DFT results

We ran WC on Al2PSb [P4/mmm, #123] and found that its formation energy per atom is -0.03 eV/atom. When AlNa5Se2S2 [P21, #4] is calculated with LDA (remark: doubtful: it includes the strain energy of another functional's geometry), the formation energy per atom is -1.16 eV/atom. When VHf2C3 [P21/m, #11] is calculated with r2SCAN, the formation energy per atom is -0.89 eV/atom. When Sn2TeO5 [C2/c, #15] is calculated with PBE (remark: doubtful: it includes the strain energy of another functional's geometry), the formation energy per atom is -0.90 eV/atom.